{"compound": "amorphous InGaZnO4 (cooled at 3 K/ps)", "system": "In atom (bonded to 5 O at 2.06 to 2.26 Å), defect-free, quenched sample 2", "method": "DFT (r2SCAN)", "remark": "such values missed their lab check, which had only other elements; a learned potential made the glass", "¹¹⁵In quadrupolar coupling constant C_Q [MHz]": -218, "asymmetry parameter of the nuclear quadrupole interaction": 0.83}